At the first-order quasi-harmonic phonons in HSE06 (with r²SCAN's k-mesh correction) level, ZnMgSiO4 in R3 shows a vibrationally corrected HSE06 volume V at T = 300 K of 12.59 A^3/atom and a fraction of the positive contribution to thermal expansion canceled by modes with negative Grüneisen parameters at 300 K (HSE06) of 58 %.
At the r2SCAN level, In3O3(BO3) in P63/m (temperature: 300, carriers: electrons, doping: 19) shows an input longitudinal modulus for the AMSET calculation of 208 GPa.
At the r2SCAN level, Cu3Al2 in P-3m1 shows a modulus of rigidity of 55 GPa and a Young's modulus (Y) of 144 GPa. Experiment gives Cu3Al2 (δ) a Young's modulus of 174.4 GPa (nanoindentation).
At the r2SCAN level, Ga4Co(10-10) in R-3m (treated as non-magnetic) (remark: perhaps lowered by a distortion) shows a surface energy of 1.0 J/m2.
According to Ziman's formula (on r²SCAN's electron-phonon coupling, with PBEsol's spin-orbit correction), Sc4Sb3Se in Cmmm has a d ln ρe-ph/dT at T = 300 K (r2SCAN, SOC-corrected where applicable) of 0.369 % per K.
At the r²SCAN+D4 level, AsP in Cmc21 shows a volume of 22 A^3/atom.
According to r²SCAN with independent particles and HSE06's gap, where absorption reaches 1 per μm, Hg2WO4 in Pc (remark: by direct transitions alone, 0.55 eV above the indirect gap) has a photon energy at which the absorption coefficient reaches 1 μm⁻¹ of 3.46 eV.
According to PBEsol, Zr2CN in Fd-3m has a density of 7.05 g/cm³, an energy above the convex hull of competing phases of 7 meV atom⁻¹ and a D(EF) of 0.25 per eV per atom.
At the r²SCAN+U level, Fe2O3 in Pnnm shows a density of 4.37 g/cm³. In the lab, Fe2O3 (hematite, R-3c) shows a density of 5.26 g/cm³ (specific gravity).
According to r2SCAN, the (100) surface of Cs4Te3S3 in P1 has a surface energy of 0.2 J/m2.
At the Boltzmann equation in PET-MAD, on a structure that the potential relaxed and DFT didn't level, BeGeN2 in P-42c (temperature: 300) shows an average κL at 300 K (MLIP, BTE) of 72.71 W/m·K, a largest principal value of the lattice thermal conductivity tensor at 300 K (machine learning interatomic potential, phonon BTE) of 82.13 W/m·K, a smallest principal value of the MLIP-based BTE lattice thermal conductivity tensor at 300 K of 68.00 W/m·K, a κL anisotropy (max/min) at 300 K from the phonon BTE with an ML potential of 1.21, a directionally averaged lattice thermal conductivity κL of the isotopically pure crystal at 300 K from the phonon BTE with an ML potential of 92.47 W/m·K and an avg. phonon linewidth/frequency (300 K, BTE, ML potential) of 0.22 %.
According to an index that was given by hand, AlCdAgTeSe2 in C2221 (gap: HSE06, wavelength: 248, period: 100, width: 30, height: 150) (remark: with an index that was given by hand) has a wire-grid extinction ratio (ER) at λ = 248 nm of 52.7 dB, a pass-axis transmittance of the wire grid at 248 nm of 41 %, an index of refraction of the film at 248 nm of 2.74 and a k_film(248 nm) of 1.54.
According to r2SCAN, SnAu4Cu in R3 has a density of 15.40 g/cm³, an energy above the convex hull of competing phases of 74 meV atom⁻¹, an atomization energy per atom of 3.47 eV/atom and a D(EF) of 0.28 per eV per atom.
According to r2SCAN, Ru4TiSc3 in Im-3m has a formation energy per atom of -0.6 eV/atom.
At the HSE06 level, Zn2SiS2 in Imm2 (temperature: 300) shows a lattice part of the thermal conductivity parallel to c at 300 K (Boltzmann transport theory, HSE06 hybrid DFT) of 12.01 W/m·K.
At the r2SCAN level, Fe7Ru2Si9 in P-3m1 shows a magnetic moment of 0.0 Bohr magnetons per atom.
According to r²SCAN with the gap of HSE06, with independent particles, ordered Hf0.75Ti0.25NiGe in P-43m (gap: HSE06, wavelength: 365, period: 100, width: 30, height: 130) has an index of refraction of the film at 365 nm of 4.02 and a k_film(365 nm) of 2.49.
At the PBEsol level, zircon (ZrSiO4) shows a magnetic moment of 0.0 Bohr magnetons per atom.
At the r2SCAN level, infinite-layer NiLaO2 shows a luminous transmittance in daylight (10 nm film) of 66 %, a localized surface plasmon resonance quality factor −ε1/ε2 at 633 nm of 0.00, a reflectance at 633 nm of 23 %, a variation of reflectance R with polarisation at 633 nm of 2 points, an average interband ε2 from 800 to 2500 nm of 4.7 and a mean absorption cross section per unit volume of a small sphere in water at wavelengths from 700 to 1350 nm of 5.7 μm² per μm³.
At the r²SCAN+U level, Mo4La5O16 in P1 shows a formation energy per atom of -3.0 eV/atom.
According to first-order quasi-harmonic phonons in HSE06 (with r²SCAN's k-mesh correction), B3O3N in R32 has a vibrationally corrected HSE06 volume V at T = 300 K of 10.20 A^3/atom and a fraction of the positive contribution to thermal expansion canceled by modes with negative Grüneisen parameters at 300 K (HSE06) of 7 %.
At the r2SCAN level, MoZrN2 in Pnma shows a modulus of rigidity of 161 GPa and a Young's modulus (Y) of 407 GPa.
At the r2SCAN level, Ta4Ti7N12 in C2/m shows a volume of 10 A^3/atom.
At the r²SCAN+rVV10 level, ordered Ga0.2Al0.8As in R3m shows a formation energy per atom of -0.6 eV/atom.
At the r2SCAN level, Cu2Y14P6S7 in R-3m shows a magnetic moment of 0.0 Bohr magnetons per atom.
According to r2SCAN, NiVTaB2 in Imm2 has a bulk modulus B0 of 282 GPa.
According to the Bethe-Salpeter equation for an X-ray absorption spectrum (on r²SCAN's bands), GeCOF6 in P1 has a C K-edge XANES first-peak cross section (BSE) of 9.40 Mb.
According to r2SCAN, Mg5Ag2P4 in I-42m has a volume of 20 A^3/atom.
According to r2SCAN, HfRu2Si in Fm-3m has a modulus of rigidity of 122 GPa and a Young's modulus (Y) of 314 GPa.
According to r2SCAN, MoMg3O2N2 in P63/mmc has a density of 5.06 g/cm³, an energy above the convex hull of competing phases of 4 meV atom⁻¹ and an atomization energy per atom of 5.28 eV/atom.
According to r²SCAN+U, AlBe3CuO5 in P3m1 (temperature: 300, grain: 20) has a largest principal value of the r2SCAN+U BTE lattice thermal conductivity tensor at 300 K of 110.59 W/m·K, a κl,avg (300 K, isotopically pure, BTE, r²SCAN+U) of 86.08 W/m·K, a four-phonon contribution to the total scattering rate of heat-carrying phonons at 300 K (BTE, r2SCAN+U) of 5.3 %, a mean free path at which the normalized cumulative κph reaches 0.5 at 300 K in r²SCAN+U BTE calculations of 49.6 nm, a lattice thermal conductivity along the a axis at 300 K from the Boltzmann transport equation with r2SCAN+U of 110.59 W/m·K and a b-axis lattice thermal conductivity κl at T = 300 K from Boltzmann transport theory at the r²SCAN+U level of 110.59 W/m·K.
At the r2SCAN level, the (001) surface of Sc3C4 in P4/mnc shows a surface energy of 1.8 J/m2.